Computed values

| Formula | Space group | Theory | E_f [eV/atom] |
|---|---|---|---|
| GaVZr | I4/mmm | r2SCAN+SOC | -0.45 |
| Zr2Ti | I4/mmm | optB86b-vdW | 0.07 |